Computed values

Formula; System; Method; Remark; Result
CCC(a) → C2(a) + C(a) on the ruthenium (0001) surface; -; optB88-vdW//rev-vdW-DF2; "the same calculation in rev-vdW-DF2 missed its lab check; only an estimate, as no saddle converged"; activation barrier relative to the adsorbed reactant 1.35 eV
bare TiN(100) surface; "reaction [C5H8O2]H* + RuO4 → [C5H8O2]ORuO2(OH)* at a full inhibitor layer of pivalic acid (bound by tBuCOOH → C5H9O2* + ½ H2; 3.9 per nm²), 1.78 nm² cell, gas at 10 Pa"; transition-state theory on rev-vdW-DF2//r²SCAN+rVV10; "not checked against measurements; an unconfirmed saddle; each molecule is taken to wait as the bound ion; its electronic state is in doubt; the adsorbed precursor is ionized, so this holds only at about one per cell; the reference layer relaxed to a lower form; with estimated vibrations"; log10 of the rate constant from the adsorbed state in s⁻¹ at 250 °C -2.8
isolated neutral C–Ru diatomic system; lowest electronic state found, relative to the separate atoms; scalar-relativistic PBE0; not checked against measurements; "interaction energy ΔE_int at 0.15 Å 8710.4 eV; interaction energy ΔE_int at 0.2 Å 5135.1 eV; interaction energy ΔE_int at 0.25 Å 3265.6 eV; interaction energy ΔE_int at 0.3 Å 2144.1 eV; interaction energy ΔE_int at 0.35 Å 1454.4 eV; interaction energy ΔE_int at 0.4 Å 1019.5 eV"
In_Sn point defect in suspended monolayer 1T-SnS2; -; r²SCAN+rVV10 + SOC; "the same atoms are lower as another defect; such values missed their lab check"; "trap level Et − Ev (+2/+1) -0.61 eV; trap depth Ec − Et (+2/+1) 2.56 eV; charge-state transition energy E(+2/+1) on the absolute vacuum scale -7.72 eV"
aqueous reaction between the OH⁻ anion and Si(CH2SiH3)(OH)2-CH2SiH3 (a cluster analogue of SiC or SiCO) that breaks the Si–C linkage; 3 further explicit waters, etchant at 1 mol/L, associative path; PBE0-D3(BJ)/SMD//B3LYP-D4; this method missed its lab check; "Gibbs free energy of activation ΔG‡ at 25 °C for the greatest climb from the reactants or any previously reached minimum 117.7 kJ mol⁻¹; log10(k_Eyring/s⁻¹) per bond at 25 °C with 1 mol/L etchant -7.8"
perovskite modification of BaSnO3; (111) film at 0% biaxial strain, space group R-3c, pseudocubic axes a ≤ b ≤ c; DFT (PBEsol); "the same calculation in r2SCAN+rVV10 missed its lab check; its symmetry isn't settled; the gap is narrow, which makes responses unsure; r2SCAN+rVV10 missed a lab check of how strain shifts anatase's soft mode"; "soft-mode fraction of the ionic dielectric constant along a 0.14; soft-mode fraction of the ionic dielectric constant along b 0.14; c-axis soft-mode contribution normalized to the c-axis ionic dielectric constant 0.14"
bcc W Σ5 (210)[001] symmetrical tilt grain boundary with Mo impurity; substituting on the most compressed W site, one solute atom per 0.90 nm²; r2SCAN meta-GGA; this method missed its lab check; segregation energy relative to a substitutional site in bulk W (negative = favorable segregation) -0.08 eV
NH2 adsorbed on a free sheet of graphene; coverage 0.77 per nm², intact; r²SCAN+rVV10; -; "surface distortion energy 1.28 eV; E_def(adsorbate) 0.01 eV; ΔE_int of the deformed adsorbate and slab -1.45 eV; ΔEc,nl on adsorption (nonlocal dispersion term) -0.11 eV; zero-point vibrational energy difference upon adsorption 0.23 eV; highest-frequency harmonic mode of the adsorbate 3518 1/cm"